Calculated properties

| crystal | case | theory | E_vac − E_VBM [eV] |
|---|---|---|---|
| Au4Si | thin (110)-oriented layer, about 8 Å thick, with Cu for the outermost Au | optB88-vdW | 5.16 |